Simulation summary

Si on Hf's site next to interstitial Cu in monoclinic HfO2 (space group P21/c) (charge -1, C1 symmetry, local vibrational mode: the 2nd highest of 2, mainly a stretch of O-Si) was studied in r2SCAN (remark: its lab check passed, but had no case like this; may lie within the host's longitudinal optical band), where its harmonic wavenumber equals 838 cm-1 and its harmonic wavenumber (³⁰Si in place of ²⁸Si at the defect's Si) equals 833 cm-1.
solid Ti(C14H18Si2)(NEt2)2 (C14H18Si2 has SMILES C[Si]1(C)c2ccc[c-]2[Si](C)(C)c2ccc[c-]21) (molecular solid, P21/c, 4 f.u. per primitive cell, assumed isostructural with the zirconium analogue) was studied in r2SCAN+rVV10//rev-vdW-DF2 (remark: the same calculation in rev-vdW-DF2 missed its lab check on differences between like compounds; the molecule's bonding changes as it leaves the crystal), where its static sublimation energy (no vibrations) equals 123.1 kJ/mol and its sublimation enthalpy at 298 K (estimated as the static energy minus 2RT) equals 118.1 kJ/mol.
Within r2SCAN+rVV10, the reaction In-O-H* + Hf(NMe2)4 → In-O-Hf(NMe2)3* + HNMe2 (next cycle's ligand exchange; following O-H* + InMe3 → O-InMe2* + CH4 and then O-InMe2* + H2O → O-InMe(OH)* + CH4 and then O-InMe(OH)* + H2O → O-In(OH)2* + CH4; the grafted In is bonded to one O and one OH of the surface) on α-cristobalite SiO2(101) with 4.9 Q3 silanols (single Si-OH) per nm² (surface cell area 1.63 nm²) (remark: not checked against measurements) is found to have an adsorption energy before reaction (negative if bound) of -2.30 eV, a reaction energy (from the separated reactants to the separated products) of -1.44 eV, a reaction energy (from the separated reactants to the separated products, at the best site found) of -1.71 eV, a reaction energy (from the separated reactants to the adsorbed products, before desorption) of -2.91 eV and a desorption energy of the gaseous product of 1.47 eV.
Within r2SCAN+rVV10, a neutral Te atom on Si's site in Si(001)-(2×1):Cl (surface cell area 2.36 nm²) (remark: this method missed its lab check) is found to have a segregation energy from the ninth atomic layer to the second atomic layer (negative if favourable) of -0.47 eV, a segregation energy from the ninth atomic layer to the third atomic layer (between the dimer rows) (negative if favourable) of -0.04 eV, a segregation energy from the ninth atomic layer to the fourth atomic layer (between the dimer rows) (negative if favourable) of -0.14 eV, a segregation energy from the ninth atomic layer to the fourth atomic layer (under a dimer row) (negative if favourable) of 0.02 eV, a segregation energy from the ninth atomic layer to the sixth atomic layer (negative if favourable) of 0.02 eV and a segregation energy from the ninth atomic layer to the top atomic layer, with that site's Cl gone to the gas as ½ Cl2 (negative if favourable) of 0.02 eV.
An ordered monolayer of the carboxylic acid C19H38O2 (R-COOH → RCOO* + ½ H2, R = octadecyl) on bare Cu(111) was studied in rev-vdW-DF2 (remark: not checked against measurements; a small difference, which magnifies errors), where its reaction energy per added molecule (on going from 3.64 to 4.55 per nm², negative if favourable) equals -2.3 eV and its reaction energy per added molecule (on going from 4.55 to 5.21 per nm², negative if favourable) equals -2.2 eV.
a neutral As atom interacting with a neutral Re atom in vacuum (lowest state found, impact parameter b = 0, vs. E_cm) was studied in scalar-relativistic ωB97M-V (remark: not checked against measurements), where its distance of closest approach (at 1000 eV) equals 0.671 Å and its distance of closest approach (at 3000 eV) equals 0.4965 Å.
Within PBEsol ΔSCF on r2SCAN+rVV10 geometries, an N atom (in NH; bonded to H, and to N and Si of the surface) of reacted NH (turned into H3N2 (with NH2 from the slab, on Si)) on β-Si3N4(0001) with 6.0 NH2 and 6.0 NH per nm² (coverage 0.67 per nm²) (remark: its lab check passed, but had no case like this; other products may be lower) is found to have a core-level N 1s binding energy (from the vacuum level of the adsorbate-free surface, calibrated to one measured line) of 402.76 eV and a core-level N 1s binding-energy shift (relative to the substrate's own line) of 2.20 eV.
a neutral He atom interacting with a neutral W atom in vacuum (lowest electronic state located, positive if the negative end points away from W) was studied in scalar-relativistic r2SCAN, where its dipole moment (0.35 Å apart) equals 0.75 D, its dipole moment (0.4 Å apart) equals 0.90 D, its dipole moment (0.45 Å apart) equals 1.05 D, its dipole moment (0.5 Å apart) equals 1.20 D, its dipole moment (0.6 Å apart) equals 1.04 D and its dipole moment (0.7 Å apart) equals 1.21 D.
A surface Ru atom (bonded to 9 Ru, and to C of the adsorbate; 0.1 Å above the adsorbate-free surface's top heavy atom) beside reacted CoCp(CO)2 (split into C6H5CoO (on Ru) and CO (on Ru)) on clean (0001) surface of ruthenium (surface concentration Γ = 0.99 nm⁻²) was studied in r2SCAN on r2SCAN+rVV10 geometries (remark: other products may be lower), where its Bader charge of Ru (ground state) equals 0.06 e and its Bader charge of Ru (with the core hole, counting its charge) equals -0.24 e.
the transfer of one CH3CH(CH3)O ligand from adsorbed Ti(CH3CH(CH3)O)(NH2) onto the N/Ti-terminated TiN(100) surface to leave adsorbed Ti(NH2) was studied in harmonic transition-state theory on optB88-vdW//rev-vdW-DF2 (remark: the same calculation in rev-vdW-DF2 missed its lab check on barriers; the saddle has no imaginary mode on a rigid slab), where its log10 of the forward rate constant in s⁻¹ (200 °C) equals -11.0, its log10 of the forward rate constant in s⁻¹ (300 °C) equals -6.9, its log10 of the forward rate constant in s⁻¹ (400 °C) equals -4.1 and its log10 of the backward rate constant in s⁻¹ (300 °C, per site at unit coverages) equals 8.2.
Within PBEsol, rocksalt MgO with 1 Mg replaced by Be in a supercell of 16 formula units ((111) thin film commensurately strained to VN, film space group Cm) (remark: not checked against measurements) is found to have a lowest zone-center optical phonon (32-atom cell, no LO-TO splitting) of 206 cm-1 and a highest zone-center optical phonon (32-atom cell, no LO-TO splitting) of 693 cm-1.
An In atom (bonded to 5 O; 3.42 Å from the defect) at interstitial H (charge +1; as a hydroxyl; nearest metals Zn at 2.4 Å, Zn at 2.5 Å, In at 2.6 Å, In at 2.8 Å and Ga at 3.3 Å) in amorphous InGaZnO4 (cooled at 3 K/ps) was studied in r2SCAN (remark: such values missed their lab check, which had only other elements; a learned potential made the glass), where its quadrupole coupling C_Q of ¹¹⁵In equals -189 MHz and its field-gradient asymmetry η equals 0.41.
the aqueous cleavage of the Si-O bond of Si(CH3)2(CH2OC(O)(C(CH3)(=CH2)))-OCH3 by OH⁻ (3 further explicit waters, etchant at 1 mol/L, associative path) was studied in ωB97M-V/SMD//B3LYP-D4 (remark: this method missed its lab check), where its gas-phase electronic part of the Gibbs energy barrier at 25 °C equals -62.6 kJ/mol, its continuum solvation part of the Gibbs energy barrier at 25 °C equals 45.9 kJ/mol, its zero-point part of the Gibbs energy barrier at 25 °C equals 9.8 kJ/mol, its thermal enthalpy part of the Gibbs energy barrier at 25 °C equals -2.3 kJ/mol and its entropic (-TΔS) part of the Gibbs energy barrier at 25 °C equals 60.6 kJ/mol.
Within HSE06 + transition-state theory with r2SCAN prefactors, amorphous indium gallium zinc oxide (In:Ga:Zn = 4:1:1 in atomic ratio) with interstitial hydrogen (model 2 (174 atoms/cell)) (remark: a learned potential made the glass; the activation energy is too high, to judge by measurements) is found to have an activation energy of the defect's diffusivity (charge +1, 100 to 400 °C) of 1.21 eV and a log10 of the diffusivity's Arrhenius prefactor in cm²/s (charge +1, 100 to 400 °C) of -1.9.
CNH2 adsorbed on Rh(111) was studied in rev-vdW-DF2, where its shortest bond from adsorbate C to surface Rh equals 1.98 Å, its C-N bond length within the adsorbate equals 1.35 Å and its N-H bond length within the adsorbate equals 1.02 Å.
Interstitial Ar diffusion in nickel monoaluminide (space group Pm-3m) was studied in r2SCAN + harmonic transition-state theory (remark: not checked against measurements; the small cell strains the interstitial, raising its energy; the small cell strains the saddle, raising its energy; most of the impurity would be trapped at vacancies, so a measured diffusivity would be lower), where its log10 of the diffusivity in m²/s (100 °C) equals -9.4, its log10 of the diffusivity in m²/s (400 °C) equals -8.4, its log10 of the diffusivity in m²/s (800 °C) equals -7.9, its activation energy of diffusion (Arrhenius slope at 400 °C) equals 0.16 eV and its log10 of the diffusion prefactor D0 in m²/s (400 °C) equals -7.2.
interstitial oxygen at the 48.9° (1 -4 0)/(-10 -2 7) asymmetric Σ51 grain boundary in bcc Mo (MLFF-screened site, rank 10 out of 121 counting from the most stable, areal solute concentration 0.81 atoms/nm²) was studied in RPBE (remark: not checked against measurements; the solute changed the boundary's structure), where its segregation energy from its most stable site in bulk Mo (negative if bound) equals -2.25 eV.
Within HSE06-D3(BJ)//r2SCAN+rVV10, the ligand transfer O* + CCl4 → O-CCl3* + Cl*, which hands Cl to a top Ga atom (originally bonded to 3 O) on pristine β-Ga2O3(010) (surface unit cell of 1.37 nm²) (remark: not checked against measurements; the surface is metastable, as it has a lower form) is found to have an adsorption energy before reaction (negative if bound) of -0.86 eV and a reaction energy (from the separated reactants to the product) of -3.12 eV.
The reaction AlMe2(OiPr) → AlMe(OiPr)* + Me* (AlMe2(OiPr) = isopropoxodimethylaluminium) at a full inhibitor layer of acetylacetone (enol) (bound by Hacac → C5H7O2* + ½ H2; 2.7 per nm²) on bare W(110) (1.48 nm² cell) was studied in r2SCAN+rVV10 (remark: not checked against measurements; from a constrained structure, not a true saddle), where its transition-state energy (relative to the separated reactants) equals 0.31 eV, its activation barrier (from the adsorbed state) equals 0.91 eV and its shift of the transition-state energy by the inhibitor (inhibited less uninhibited surface, each at its best site) equals 3.29 eV.
the fragmentation of gaseous RuH(CO)3⁺ to Ru(CO)3⁺ and a neutral H atom was studied in ωB97M-V//ωB97X-D3(BJ) (remark: not checked against measurements), where its dissociation energy at 0 K equals 2.74 eV.
the gas-phase dissociation HfCp2F2⁻ → HfCpF2 + Cp⁻ was studied in ωB97M-V//ωB97X-D3(BJ) (remark: not checked against measurements; more diffuse functions might bind the anion more; the ion is at best metastable; a dipole-bound anion wouldn't show in this basis), where its dissociation energy at 0 K equals 2.01 eV.
Within HSE06 ΔSCF on r2SCAN geometries, the complex formed by Hf-site Mg and O-site F in ordered Hf0.5Zr0.5O2 (space group Pc) (polar orthorhombic phase, Hf and Zr in alternate (001) planes, charge -1, on the O site with 2 Hf at 2.04 to 2.13 Å and 1 Zr at 2.17 Å, atom: Hf with 6 O at 2.02 to 2.23 Å and 1 F at 2.25 Å, 2.3 Å from the defect) (remark: such values missed their lab check, which had only other elements; the frozen core may make Hf's shifts 10 to 20% too large) is found to have a core-level Hf 4f binding-energy shift (relative to the perfect crystal) of 0.10 eV.
Within ωB97M-V//ωB97X-D3(BJ), the gas-phase dissociation CH2NH2⁻ → CH2=NH + H⁻ (parent molecule: aminomethyl radical) (remark: not checked against measurements; the ion is at best metastable) is found to have a dissociation energy at 0 K of 0.31 eV.
An O atom (bonded to 2 In and 1 Ga; 2.71 Å from the defect) at an O vacancy (charge 0; the missing O was bonded to 2 In and 2 Zn; nearest metals Zn at 1.6 Å, In at 1.7 Å, In at 2.4 Å, Zn at 2.4 Å and Zn at 3.7 Å) in amorphous indium gallium zinc oxide with an atomic ratio of In:Ga:Zn = 2:1:3 was studied in LAK on r2SCAN geometries (remark: such values missed their lab check; a learned potential made the glass), where its quadrupole coupling C_Q of ¹⁷O equals 3.42 MHz.
Within r2SCAN, polar orthorhombic (Pca21) ZrO2 ((001)-oriented layer strained biaxially by +3%, whole-crystal polarization flip in which oxygen goes through the planes of metal atoms, by way of Pbcm) (remark: the same calculation in r2SCAN+rVV10 missed its lab check; real films switch at far lower fields) is found to have an intrinsic coercive field from the path's steepest slope (forward) of 14.7 MV/cm and an intrinsic coercive field from the path's steepest slope (backward) of 14.8 MV/cm.
the gas-phase dissociative ionization e⁻ + Ir(C5Me5)(CO) → Ir(CO) + C5Me5⁺ + 2 e⁻ was studied in r2SCAN-D4//ωB97X-D3(BJ) (remark: not checked against measurements; a ground state's spin is unsure), where its thermochemical threshold energy at 0 K equals 9.93 eV.
a neutral Ru atom interacting with a neutral Tl atom in vacuum (state: lowest found, energy reference: free atoms) was studied in scalar-relativistic ωB97M-V (remark: not checked against measurements; lacks spin-orbit coupling, which matters here), where its interaction energy (1.1 Å apart) equals 186.5 eV, its interaction energy (1.2 Å apart) equals 122.3 eV, its interaction energy (1.3 Å apart) equals 80.54 eV, its interaction energy (1.4 Å apart) equals 53.04 eV, its interaction energy (1.5 Å apart) equals 34.76 eV and its interaction energy (1.6 Å apart) equals 22.51 eV.
A surface Si atom (bonded to 3 Co and 3 Si, and to Cl of the adsorbate; 0.1 Å below the adsorbate-free surface's top heavy atom) beside reacted SiMe2Cl2 (split into C2H6ClSi (on Co) and Cl (on Co and Si)) on Si-terminated bare CoSi2(111) surface (outermost trilayer Si-Co-Si) (surface concentration Γ = 0.91 nm⁻²) was studied in PBEsol ΔSCF on r2SCAN+rVV10 geometries (remark: its lab check passed, but had no case like this; other products may be lower), where its core-level Si 2p3/2 binding energy (from the Fermi level, calibrated to one measured line) equals 99.68 eV and its core-level Si 2p3/2 binding-energy shift (relative to the substrate's own line) equals 0.10 eV.
Within scalar-relativistic r2SCAN, a neutral Al atom interacting with a neutral Y atom in vacuum (lowest state found, impact parameter b = 0, vs. E_cm) (remark: not checked against measurements) is found to have a distance of closest approach (at 1 eV) of 2.060 Å, a distance of closest approach (at 3 eV) of 1.883 Å, a distance of closest approach (at 10 eV) of 1.596 Å, a distance of closest approach (at 30 eV) of 1.323 Å, a distance of closest approach (at 100 eV) of 1.017 Å and a distance of closest approach (at 300 eV) of 0.735 Å.
ZrO2:(Sc,Ta) in the polar Pca2₁ phase, on 12.5% and 12.5% of cation sites respectively (stress-free, Zr24Sc4Ta4O64 SQS supercell, one configuration) was studied in r2SCAN+rVV10, where its density equals 6.411 g/cm³ and its effective polar phonon frequency equals 307 cm-1.
elemental silicon (space group Fd-3m) (pulled along [100] under a steady isostatic pressure of 4 GPa, otherwise free to deform, stress and strain zeroed after pressurization) was studied in PBEsol (remark: not checked against measurements), where its ideal tensile strength (first peak of the true stress) equals 26.8 GPa and its engineering tensile strain at the peak stress equals 22.5 %.
Within HSE06 (relaxed in HSE06), Cl_O in amorphous In-Ga-Zn-O (In:Ga:Zn = 1:3:6) (at an O site with original bond lengths of 1.82 and 1.83 Å (Ga–O) and 1.98 Å (Zn–O)) (remark: a learned potential made the glass; not checked against measurements; one site in one model; the ion has left its site, so it's more like an interstitial near a neutral vacancy) is found to have a transition level below conduction band (+1/-1) of 0.11 eV.